Calculated properties

Crystal & Space group & System & Functional & Remark & Highest-frequency Γ mode without LO–TO splitting [cm⁻¹] \\
\hline
Ni5Li & P4/mmm & - & HSE06 & without LO-TO splitting & 389 \\
1T-SnSe$_2$ & P$\bar{3}$m1 & shear strain of +4.5% between the [11$\bar{2}$0] and [1$\bar{1}$00] directions & PET-OMat-S+D3(BJ) (machine-learned potential) & without LO-TO splitting & 244 \\